* pyrite-type osmium disulfide: r2SCAN + spin-orbit coupling (remark: The undoped crystal's own electrons and holes change the coefficient by 10 μV/K or more up to 10²⁰ per cm³ at 300 K, up to 10²¹ at 600 K and up to 10²¹ at 900 K, and the second set's often at heavier doping and lower temperature too. Those values, of which some even have their sign reversed, hang on the gap, and on giving electrons and holes the same relaxation time. r2SCAN usually makes a gap too narrow. HSE06 gives these bands a gap of 0.67 eV) undoped electrical conductivity over relaxation time at 300 K 0.66 ×10¹⁸ per Ω m s, undoped electrical conductivity over relaxation time at 600 K 3.2 ×10¹⁸ per Ω m s, undoped electrical conductivity over relaxation time at 900 K 6.8 ×10¹⁸ per Ω m s